LaRu₂As₂ [#139], (100) face, slab thickness = 4.2 Å | DFT-PBEsol | density of states within about 0.2 eV of the Fermi level 0.933 states/eV per atom
Hf₂ZrCN₂ [#107] | DFT-PBEsol | density of states within about 0.2 eV of the Fermi level 0.240 states/eV per atom
TiO [P-62m] | DFT-PBE (remark: doubtful) | density of states within about 0.2 eV of the Fermi level 0.125 states/eV per atom
ordered Hf₀.₅Zr₀.₅In [#11] | DFT-PBEsol | density of states within about 0.2 eV of the Fermi level 0.656 states/eV per atom